Calculated properties

crystal, symmetry, system, theory, remark, result
Zn3NiPt, "C2/c, No. 15", -, HSE12, -, calculated band gap Eg 0.0 eV
HfCu2P2(0001), "P-3m1, No. 164", 12.1-Å-thick slab, r2SCAN, -, surface energy γ 0.7 J m⁻²
PdNi3Pt4Mg, "Fmm2, No. 42", -, HSE06, -, electronic DOS in a window of about ±0.4 eV centered on the Fermi energy 0.325 states/eV per atom; spin polarization near the Fermi level -14.95 %; maximum local spin moment 1.362 μB
AlCu2(10-10), "P-3m1, No. 164", 3.6-Å-thick slab, PBEsol, -, WF 4.0 eV
RhRuNbSc(110), "F-43m, No. 216", 6.7-Å-thick slab, PBEsol, -, surface energy γ 2.0 J m⁻²
elpasolite ErNaRb2F6, -, "Cd_Na, substituted fraction x = 1/4", PBEsol, -, total spin magnetic moment of the cell 11 μB; maximum local spin moment 2.695 μB
Mg7In2Ga2, C2/m, -, r2SCAN, -, electronic DOS in a window of about ±0.4 eV centered on the Fermi energy 0.332 states/eV per atom
InSbSnS, R3m, -, PET-MAD-S 1.6 (machine-learned potential), without LO-TO splitting, top zone-centre optical mode 247 cm-1
AlFe2Mn, "F-43m, No. 216", "neutral V_Mn, 32-atom supercell, referenced to the pure elements", HSE06, doubtful: it includes the strain energy of another functional's geometry, energy of formation -0.8 eV
Y4IrIn, F-43m, "Ag substituting for Ir, 1 in 4", HSE06, -, electronic DOS in a window of about ±0.4 eV centered on the Fermi energy 0.652 states/eV per atom
Ni5Ir(010), "Amm2, No. 38", 3.8-Å-thick slab, PBEsol, -, WF 4.7 eV
ZnN6, P1, "Al substituting for Zn, 1 in 4", HSE06, "doubtful: the cells may differ in a second way, such as a distortion that only some of them made, so their differences needn't come from the stated change", energy of substitution 0.2 eV
Au5Ta, "Amm2, No. 38", "Hf_Ta, substituted fraction x = 1/6", LDA, doubtful: it includes the strain energy of another functional's geometry, energy of substitution -1.3 eV
ScAgZnAl, F-43m, "(110) surface, 9.1 Å film", r2SCAN, -, surface energy γ 1.2 J m⁻²
HfCrAs, P31m, -, PBEsol, -, electronic DOS in a window of about ±0.4 eV centered on the Fermi energy 0.749 states/eV per atom
RuTaB, "Pmma, No. 51", "neutral V_B (9-fold site), periodic cell with 36 atoms", HSE06, -, electronic DOS in a window of about ±0.4 eV centered on the Fermi energy 0.321 states/eV per atom